Simulation summary

compound, theory, remark, migration barrier of the pair of substitutional Mg and a vacancy on Rh sites (along [001]) [eV], migration barrier of the pair of substitutional Mg and a vacancy on Rh sites (along [1-20]) [eV], migration barrier of the Mg interstitial or interstitialcy (along [001]) [eV], migration barrier of the Mg interstitial or interstitialcy (along [1-20]) [eV]
Mg diffusion within the Σ5 symmetric tilt grain boundary with (210) boundary plane and [001] tilt axis in fcc Rh, r2SCAN meta-GGA, this method missed its lab check, 1.70, 1.98, 1.18, 1.56